GGA-PBEsol run on Na2ScSbSe4 in No. 10 finished: shear modulus (Hill average) = 26.16 GPa, Young's modulus (Hill average) = 65.20 GPa, Poisson's ratio (Hill average) = 0.246, longitudinal speed of sound in a polycrystal = 4.119 km/s, transverse speed of sound in a polycrystal = 2.391 km/s
PET-OMAD-S (machine-learned potential) run on Ti3WCN2 in No. 44 finished: shear modulus (Hill average) = 142.4 GPa, Young's modulus (Hill average) = 357.8 GPa, Poisson's ratio (Hill average) = 0.256, longitudinal speed of sound in a polycrystal = 7.296 km/s, transverse speed of sound in a polycrystal = 4.178 km/s, elastic Debye temperature = 627.4 K
PET-OMAD-S+D3(BJ) (machine-learned potential) run on KZnBi in No. 129 finished: shear modulus (Hill average) = 13.10 GPa, Young's modulus (Hill average) = 34.10 GPa, elastic constant C11 = 53.80 GPa, elastic constant C12 = 18.28 GPa, elastic constant C13 = 18.64 GPa, elastic constant C33 = 40.72 GPa
MACE-MPA-0+D3(BJ) (machine-learned potential) run on Ba6HfSn3O14 in No. 38 finished: shear modulus (Hill average) = 65.16 GPa, Young's modulus (Hill average) = 165.7 GPa, Poisson's ratio (Hill average) = 0.272, longitudinal speed of sound in a polycrystal = 5.466 km/s, transverse speed of sound in a polycrystal = 3.061 km/s, elastic Debye temperature = 404.7 K
AM05 run on SrBaO4 in C2/m finished: shear modulus (Hill average) = 36.79 GPa, Young's modulus (Hill average) = 95.40 GPa, Poisson's ratio (Hill average) = 0.297, longitudinal speed of sound in a polycrystal = 4.901 km/s, transverse speed of sound in a polycrystal = 2.635 km/s
CHGNet 0.3.0 (machine-learned potential) run on Ba2Fe2OSe2Br2 in I4/mmm (remark: doubtful: the cell is unstable against strain in DFT) finished: shear modulus (Hill average) = 12.48 GPa, Young's modulus (Hill average) = 34.44 GPa, elastic constant C11 = 57.34 GPa, elastic constant C12 = 50.16 GPa, elastic constant C13 = 36.07 GPa, elastic constant C33 = 69.08 GPa
MACE-MPA-0 (machine-learned potential) run on rocksalt SrO in No. 225 finished: shear modulus (Hill average) = 56.56 GPa, Young's modulus (Hill average) = 139.2 GPa, elastic constant C11 = 167.4 GPa, elastic constant C12 = 45.57 GPa, elastic constant C44 = 53.82 GPa, Poisson's ratio (Hill average) = 0.231 [experiment: shear modulus 58.7 GPa, Young's modulus 143 GPa (cubic, polycrystal, 293 K, isotropic average from single-crystal data), C11 170 GPa (rocksalt), C12 46 GPa (rocksalt), C44 56 GPa (NaCl type, single crystal, 298 K, adiabatic), Poisson's ratio 0.21 (cubic, polycrystal, 293 K)]
SevenNet-0 (machine-learned potential) run on Ga6PAs5 in C2 finished: shear modulus (Hill average) = 28.08 GPa, Young's modulus (Hill average) = 73.21 GPa, Poisson's ratio (Hill average) = 0.303, Vickers hardness (empirical estimate) = 4.240 GPa, longitudinal speed of sound in a polycrystal = 4.502 km/s, transverse speed of sound in a polycrystal = 2.391 km/s
PET-MAD-S 1.6 (machine-learned potential) run on Hg2Cd2S2TeSe in No. 123 finished: shear modulus (Hill average) = 24.23 GPa, Young's modulus (Hill average) = 64.31 GPa, elastic constant C11 = 87.43 GPa, elastic constant C12 = 48.07 GPa, elastic constant C13 = 41.86 GPa, elastic constant C33 = 123.6 GPa
MACE-MPA-0 (machine-learned potential) run on V8CrW in No. 12 finished: shear modulus (Hill average) = 51.40 GPa, Young's modulus (Hill average) = 142.9 GPa, Poisson's ratio (Hill average) = 0.390, longitudinal speed of sound in a polycrystal = 5.984 km/s, transverse speed of sound in a polycrystal = 2.543 km/s, elastic Debye temperature = 360.0 K
MACE-MPA-0 (machine-learned potential) run on In2GaPAs2 in No. 44 finished: shear modulus (Hill average) = 26.46 GPa, Young's modulus (Hill average) = 69.10 GPa, Poisson's ratio (Hill average) = 0.306, Vickers hardness (empirical estimate) = 3.995 GPa, longitudinal speed of sound in a polycrystal = 4.345 km/s, transverse speed of sound in a polycrystal = 2.298 km/s
SevenNet-0 (machine-learned potential) run on MgTaAg6 in No. 123, on the lattice of MgTaPd6 finished: shear modulus (Hill average) = 35.13 GPa, Young's modulus (Hill average) = 99.41 GPa, elastic constant C11 = 225.0 GPa, elastic constant C12 = 195.5 GPa, elastic constant C13 = 172.2 GPa, elastic constant C33 = 228.1 GPa
rVV10 run on In7GaSe5S3 in No. 156 finished: shear modulus (Hill average) = 13.64 GPa, Young's modulus (Hill average) = 35.38 GPa, elastic constant C11 = 63.15 GPa, elastic constant C12 = 21.52 GPa, elastic constant C13 = 15.07 GPa, elastic constant C33 = 40.34 GPa
vdW-DF-C09 run on LiTaO2 in P63/mmc finished: shear modulus (Hill average) = 128.6 GPa, Young's modulus (Hill average) = 311.1 GPa, elastic constant C11 = 481.3 GPa, elastic constant C12 = 115.5 GPa, elastic constant C13 = 55.59 GPa
GGA-PBEsol run on LaAgSb in No. 194 finished: shear modulus (Hill average) = 39.01 GPa, Young's modulus (Hill average) = 98.53 GPa, elastic constant C11 = 132.7 GPa, elastic constant C12 = 60.17 GPa, elastic constant C13 = 44.66 GPa, elastic constant C33 = 82.95 GPa
MACE-MPA-0 (machine-learned potential) run on Ag2ZnSiO4 in No. 12 finished: shear modulus (Hill average) = 48.46 GPa, Young's modulus (Hill average) = 129.9 GPa, Poisson's ratio (Hill average) = 0.340, longitudinal speed of sound in a polycrystal = 5.552 km/s, transverse speed of sound in a polycrystal = 2.735 km/s, elastic Debye temperature = 399.8 K